{"formula": "hexagonal BaAl2O4", "sg": "P63, no. 173", "case": "Ba_i defect, in the growth regime where the defect forms most readily", "xc": "r²SCAN with HSE06 band edges", "remark": "further charges may be stable", "formation energy with Fermi level at valence band top (charge +1) [eV]": -2.01}
{"formula": "monoclinic SrSn(PO4)2", "sg": "C2/c, no. 15", "case": "Sn_i defect, in the growth regime where the defect forms most readily", "xc": "r²SCAN with HSE06 band edges", "remark": "further charges may be stable", "formation energy with Fermi level at valence band top (charge +1) [eV]": -0.01}
{"formula": "cubic HfW2O8", "case": "Nb_Hf defect, in the growth regime where the defect forms most readily", "xc": "r²SCAN with HSE06 band edges", "remark": "further charges may be stable", "formation energy with Fermi level at valence band top (charge +1) [eV]": -2.87, "formation energy with Fermi level at valence band top (charge 0) [eV]": 1.01, "formation energy with Fermi level at valence band top (charge -1) [eV]": 5.63, "formation energy with Fermi level at valence band top (charge -2) [eV]": 10.88}
{"formula": "monoclinic Ba2GeO4", "sg": "P21/c, no. 14", "case": "La_Ba defect, 4e site at (0.04, -0.0, 0.3), most favorable growth conditions for the defect", "xc": "r²SCAN with HSE06 band edges", "formation energy with Fermi level at valence band top (charge +1) [eV]": -3.26, "formation energy with Fermi level at valence band top (charge -1) [eV]": 5.63}
{"formula": "monoclinic Bi2TeO6", "sg": "P21/c, no. 14", "case": "Gd_Bi defect, in equilibrium with the competing phases the host would decompose into", "xc": "r²SCAN with HSE06 band edges", "formation energy with Fermi level at valence band top (charge +1) [eV]": -0.05, "formation energy with Fermi level at valence band top (charge 0) [eV]": 0.95, "formation energy with Fermi level at valence band top (charge -1) [eV]": 5.18, "formation energy with Fermi level at valence band top (charge -2) [eV]": 8.15}
{"formula": "orthorhombic CaSc2O4", "sg": "Cmcm, no. 63", "case": "Fe_Sc defect, in the growth regime where the defect forms most readily", "xc": "r²SCAN with HSE06 band edges", "formation energy with Fermi level at valence band top (charge +2) [eV]": -1.96, "formation energy with Fermi level at valence band top (charge +1) [eV]": -1.00}
{"formula": "orthorhombic Bi2Al4O9", "sg": "Pbam, no. 55", "case": "Pb_Bi defect, in the growth regime where the defect forms most readily", "xc": "r²SCAN with HSE06 band edges", "formation energy with Fermi level at valence band top (charge +1) [eV]": 0.45}
{"formula": "tetragonal KNaNdTaO5", "sg": "P4/nmm, no. 129", "case": "Na_K defect, in the growth regime where the defect forms most readily", "xc": "r²SCAN with HSE06 band edges", "formation energy with Fermi level at valence band top (charge +1) [eV]": -0.42}
{"formula": "tetragonal Ba3Zr2O7", "sg": "I4/mmm, no. 139", "case": "Nb_Zr defect, in the growth regime where the defect forms most readily", "xc": "r²SCAN with HSE06 band edges", "remark": "further charges may be stable", "formation energy with Fermi level at valence band top (charge +1) [eV]": -3.82, "formation energy with Fermi level at valence band top (charge -1) [eV]": 4.80}
{"formula": "Cd2ZnO3", "sg": "Imm2", "case": "interstitial Cd, in the growth that favours it most", "xc": "r²SCAN with HSE06 band edges", "remark": "further charges may be stable", "formation energy with Fermi level at valence band top (charge +2) [eV]": -1.80, "formation energy with Fermi level at valence band top (charge +1) [eV]": -0.58, "formation energy with Fermi level at valence band top (charge 0) [eV]": 0.66}
{"formula": "tetragonal BaSm2PtO5", "sg": "P4/mbm, no. 127", "case": "H_i defect, in the growth regime where the defect forms most readily", "xc": "r²SCAN with HSE06 band edges", "remark": "further charges may be stable", "formation energy with Fermi level at valence band top (charge +1) [eV]": -0.64}
{"formula": "tetragonal Ba4Sn3O10", "sg": "I4/mmm, no. 139", "case": "Al_Sn defect, 2a position (0, 0, 0), optimal growth conditions for forming this defect", "xc": "r²SCAN with HSE06 band edges", "formation energy with Fermi level at valence band top (charge 0) [eV]": 1.95}
{"formula": "AgZnAlF6", "sg": "P-31c", "case": "In on Zn's site, in the growth that favours it most", "xc": "r²SCAN with HSE06 band edges", "remark": "further charges may be stable", "formation energy with Fermi level at valence band top (charge +1) [eV]": -0.72}
{"formula": "rhombohedral HgCdO2", "sg": "R-3m, no. 166", "case": "Cl_O defect, in equilibrium with the competing phases the host would decompose into", "xc": "r²SCAN with HSE06 band edges", "formation energy with Fermi level at valence band top (charge +1) [eV]": 0.04, "formation energy with Fermi level at valence band top (charge 0) [eV]": 1.89}
{"formula": "rhombohedral SnGe7Te8", "sg": "R3m, no. 160", "case": "Ga_Ge defect, 9b (0.17 0.83 0.33), allowed μ_i giving the lowest defect E_form", "xc": "r²SCAN+rVV10 with HSE06 band edges", "formation energy with Fermi level at valence band top (charge 0) [eV]": 0.50, "formation energy with Fermi level at valence band top (charge -1) [eV]": 0.50}
{"formula": "tetragonal BaSr2GaO4F", "sg": "I4/mcm, no. 140", "case": "La_Ba defect, in the growth regime where the defect forms most readily", "xc": "r²SCAN with HSE06 band edges", "remark": "further charges may be stable", "formation energy with Fermi level at valence band top (charge +1) [eV]": -2.75, "formation energy with Fermi level at valence band top (charge -1) [eV]": 7.37}
{"formula": "hexagonal BaTiO3", "case": "Nb_Ti defect, 2a position (0, 0, 0), optimal growth conditions for forming this defect", "xc": "r²SCAN with HSE06 band edges", "remark": "further charges may be stable; The perfect crystal gains by a distortion that a defect or a carrier set off in another calculation, so it is probably unstable at 0 K, and these numbers are for the undistorted form", "formation energy with Fermi level at valence band top (charge +1) [eV]": -2.98}
{"formula": "LaCuSe2", "sg": "P21/c", "case": "Mn on Cu's site, in the growth that favours it most", "xc": "r²SCAN with HSE06 band edges", "remark": "further charges may be stable", "formation energy with Fermi level at valence band top (charge +1) [eV]": 0.10, "formation energy with Fermi level at valence band top (charge 0) [eV]": 1.51}
{"formula": "orthorhombic Y4N2S3", "sg": "Pnnm, no. 58", "case": "N_S defect, 2a position (0, 0, 0), optimal growth conditions for forming this defect", "xc": "r²SCAN with HSE06 band edges", "formation energy with Fermi level at valence band top (charge 0) [eV]": 2.84, "formation energy with Fermi level at valence band top (charge -1) [eV]": 3.45}
{"formula": "monoclinic BaIn2O4", "sg": "P21/m, no. 11", "case": "O_i defect, in the growth regime where the defect forms most readily", "xc": "r²SCAN with HSE06 band edges", "formation energy with Fermi level at valence band top (charge +2) [eV]": 0.48}
{"formula": "triclinic Nb2O5", "sg": "P1, no. 1", "case": "Cl_O defect, 1a position (0.62, 0.4, 0.85), optimal growth conditions for forming this defect", "xc": "r²SCAN with HSE06 band edges", "remark": "further charges may be stable", "formation energy with Fermi level at valence band top (charge +1) [eV]": -1.54, "formation energy with Fermi level at valence band top (charge 0) [eV]": 1.35}
{"formula": "tetragonal In2AlSb3", "sg": "I-4m2, no. 119", "case": "Mn_In defect, in the growth regime where the defect forms most readily", "xc": "r²SCAN+rVV10 with HSE06 band edges", "formation energy with Fermi level at valence band top (charge 0) [eV]": 0.98, "formation energy with Fermi level at valence band top (charge -1) [eV]": 1.10}
{"formula": "apatite-type Ba5V3O12F", "case": "La_Ba defect, 4f site at (1/3, 2/3, 0.0), at the chemical potential limit minimizing the defect formation energy", "xc": "r²SCAN with HSE06 band edges", "remark": "further charges may be stable", "formation energy with Fermi level at valence band top (charge +1) [eV]": -3.72, "formation energy with Fermi level at valence band top (charge 0) [eV]": 1.17}
{"formula": "orthorhombic Li4GeO4", "sg": "Cmcm, no. 63", "case": "Al_Ge defect, in the growth regime where the defect forms most readily", "xc": "r²SCAN with HSE06 band edges", "remark": "further charges may be stable", "formation energy with Fermi level at valence band top (charge 0) [eV]": 0.97, "formation energy with Fermi level at valence band top (charge -1) [eV]": 3.31}